## 4H-carborundum (P6₃mc, hexagonal), (101̄0) surface
r²SCAN+rVV10 results
surface energy: 3.39 J/m²
experimental value: SiC (hexagonal, P63mc): mean surface energy = 3 J/m²

## ZnF₂ (zinc(II) fluoride) (Pbcn, orthorhombic), (121) surface
r²SCAN+rVV10 results
surface energy: 0.85 J/m²

## Sr2RuNbO6 (P21/c), (11-2) surface
DFT-r2SCAN results
surface energy: 1.39 J/m²

## MgGaAlO₄ (Imma, orthorhombic), (211) surface
DFT-r2SCAN results
remark: may be polar
surface energy: 1.80 J/m²

## Zn₃As₂O₆ (zinc orthoarsenite) (Pbam, orthorhombic), (100) surface
DFT-r2SCAN results
surface energy: 0.63 J/m²

## Ir₂Pd₃ (R3̄m, rhombohedral), (0001) surface
DFT-r2SCAN results
surface energy: 1.50 J/m²

## CoTh3Te2 (Cmcm), (010) surface
DFT-r2SCAN results
surface energy: 0.65 J/m²

## Ga₂SeS₂ (I4₁md, tetragonal), (101) surface
r²SCAN+rVV10 results
remark: may be polar
surface energy: 0.70 J/m²

## BaPdTl (Pbcm, orthorhombic), (001) surface
DFT-r2SCAN results
surface energy: 0.53 J/m²

## Cs₄K₂Au (I4/mmm, tetragonal), (001) surface
DFT-r2SCAN results
surface energy: 0.06 J/m²

## MgAuIn (F4̄3m, cubic), (111) surface
DFT-r2SCAN results
surface energy: 0.77 J/m²

## Ti3VMo (C2/m), (001) surface
DFT-r2SCAN results
surface energy: 2.19 J/m²

## PdAu₆ (R3̄m, rhombohedral), (101̄0) surface
DFT-r2SCAN results
surface energy: 1.04 J/m²

## Ba₃Nb₂O₇ (I4/mmm, tetragonal), (001) surface
DFT-r2SCAN results
surface energy: 0.51 J/m²

## RbBiS₂ (R3̄m, rhombohedral), (101̄7) surface
r²SCAN+rVV10 results
surface energy: 0.43 J/m²

## cubic Laves phase ZrW₂, (331) surface
DFT-PBEsol results
surface energy: 3.32 J/m²

## Sr7Au5 (C2/m), (201) surface
DFT-r2SCAN results
surface energy: 0.54 J/m²

## CaZr3N4 (I4/mmm), (001) surface
r²SCAN+rVV10 results
surface energy: 1.58 J/m²

## Ca₂Ga₂Se₅ (P3̄m1, trigonal), (0001) surface
r²SCAN+rVV10 results
surface energy: 0.12 J/m²

## epsilon-Cu3Sb (Pmmn), (001) surface
DFT-r2SCAN results
surface energy: 0.35 J/m²

## Er₃CuAl₃Ge₂ (P6̄2m, hexagonal), (213̄1) surface
DFT-PBEsol results
surface energy: 1.42 J/m²

## V₆CrSi (Pm3̄, cubic), (321) surface
DFT-r2SCAN results
surface energy: 2.71 J/m²

## Cu₂In₂SeS₃ (C2, monoclinic), (111̄) surface
DFT-r2SCAN results
surface energy: 0.49 J/m²

## alpha-dititanium trioxide, (112̄0) surface
DFT-r2SCAN results
surface energy: 1.45 J/m²